{"compound": "electron-impact dissociative attachment of SnF2Br2 gas forming SnFBr2 and F⁻", "method": "CCSD(T)//ωB97X-D3(BJ)", "remark": "not checked against measurements", "0 K thermochemical limit for the reaction [eV]": 1.32}
{"compound": "gas-phase dissociative ionization e⁻ + InCp → In + Cp⁺ + 2 e⁻", "method": "ωB97M-V//ωB97X-D3(BJ)", "remark": "not checked against measurements", "0 K thermochemical limit for the reaction [eV]": 11.48}
{"compound": "gas-phase dissociative electron attachment e⁻ + CH2FCHF → CHF=CHF + H⁻", "system": "parent molecule: 1,2-difluoroethyl radical", "method": "r2SCAN-D4//ωB97X-D3(BJ)", "remark": "not checked against measurements", "0 K thermochemical limit for the reaction [eV]": 1.10}
{"compound": "the gas-phase ion-pair formation e⁻ + LaOCl → LaO⁺ + Cl⁻ + e⁻", "method": "r2SCAN-D4//ωB97X-D3(BJ)", "remark": "not checked against measurements", "0 K thermochemical limit for the reaction [eV]": 6.63}
{"compound": "gas-phase reaction of Pt(PF3) with a free electron to produce Pt and the PF3⁻ anion", "method": "CCSD(T)//ωB97X-D3(BJ)", "remark": "not checked against measurements; includes a large, rough spin-orbit shift; a ground state's spin is unsure", "0 K thermochemical limit for the reaction [eV]": 3.46}
{"compound": "H-atom loss on electron ionization of gaseous CHFClI (products: CFClI⁺ + H + 2 e⁻)", "method": "B2GP-PLYP-D3(BJ)//ωB97X-D3(BJ)", "remark": "this method's mean absolute error is over its lab check's limit", "0 K thermochemical limit for the reaction [eV]": 11.82}
{"compound": "dissociative electron ionisation of an isolated FeOF2 molecule giving neutral FeOF, F⁺ and 2 outgoing electrons", "method": "B2GP-PLYP-D3(BJ)//ωB97X-D3(BJ)", "remark": "not checked against measurements; the double hybrid and the other functionals disagree; spin-contaminated; an electronic state is unsure; a ground state's spin is unsure", "0 K thermochemical limit for the reaction [eV]": 19.51}
{"compound": "dissociative electron ionisation of an isolated CoClBr molecule giving neutral CoBr, Cl⁺ and 2 outgoing electrons", "method": "PBE0-D3(BJ)//ωB97X-D3(BJ)", "remark": "not checked against measurements", "0 K thermochemical limit for the reaction [eV]": 17.16}
{"compound": "the gas-phase dissociative electron attachment e⁻ + SnF4(SMe2) → SnF3(SMe2)⁻ (as loosely held pieces) + F", "method": "B2GP-PLYP-D3(BJ)//ωB97X-D3(BJ)", "remark": "not checked against measurements", "0 K thermochemical limit for the reaction [eV]": 0.93}
{"compound": "gas-phase dissociative electron attachment e⁻ + InH3(OMe2) → InH2(OMe2)⁻ (as loosely held pieces) + H", "method": "ωB97M-V//ωB97X-D3(BJ)", "remark": "not checked against measurements", "0 K thermochemical limit for the reaction [eV]": 2.05}
{"compound": "gas-phase ion-pair formation e⁻ + BCl(NEt2) → B(NEt2)⁺ + Cl⁻ + e⁻", "method": "B2GP-PLYP-D3(BJ)//ωB97X-D3(BJ)", "remark": "not checked against measurements", "0 K thermochemical limit for the reaction [eV]": 8.15}
{"compound": "electron-impact dissociative attachment of SiH(OH) gas forming Si(OH) and H⁻", "method": "B2GP-PLYP-D3(BJ)//ωB97X-D3(BJ)", "remark": "not checked against measurements", "0 K thermochemical limit for the reaction [eV]": 2.54}
{"compound": "gas-phase ion-pair formation e⁻ + SiCpCl3 → SiCl3⁻ + Cp⁺ + e⁻", "method": "ωB97M-V//ωB97X-D3(BJ)", "remark": "not checked against measurements", "0 K thermochemical limit for the reaction [eV]": 8.54}
{"compound": "the gas-phase dissociative ionization e⁻ + ZnEt2(thf) → ZnEt2⁺ + THF + 2 e⁻", "system": "thf: tetrahydrofuran", "method": "PBE0-D3(BJ)//ωB97X-D3(BJ)", "remark": "not checked against measurements", "0 K thermochemical limit for the reaction [eV]": 8.21}
{"compound": "gas-phase dissociative electron attachment e⁻ + InMe2(hfac) → InMe2⁻ + hfac", "system": "hfac: hexafluoroacetylacetonato", "method": "r2SCAN-D4//ωB97X-D3(BJ)", "remark": "not checked against measurements", "0 K thermochemical limit for the reaction [eV]": 3.20}
{"compound": "dissociative electron capture by gaseous CF3OCH3 to form the CF3O⁻ anion and neutral CH3", "system": "parent molecule: methyl trifluoromethyl ether", "method": "ωB97M-V//ωB97X-D3(BJ)", "remark": "not checked against measurements", "0 K thermochemical limit for the reaction [eV]": -0.34}